Within r²SCAN, Na2Mg3SnAs4 (Cm) is found to have an electronic band gap at the r2SCAN level without SOC of 0.09 eV. Within r²SCAN, N<sub>2</sub>H<sub>8</sub>NaGaF<sub>6</sub> (Fm-3m, cubic) is found to have an electronic band gap at the r2SCAN level without SOC of 6.97 eV. C<sub>34</sub>H<sub>24</sub>Cl<sub>2</sub>O<sub>6</sub> (P-1, triclinic) was studied in r²SCAN, where its electronic band gap at the r2SCAN level without SOC equals 2.60 eV. C<sub>12</sub>H<sub>30</sub>N<sub>8</sub>O<sub>6</sub>Pt (P-1, triclinic) was studied in r²SCAN, where its electronic band gap at the r2SCAN level without SOC equals 2.69 eV.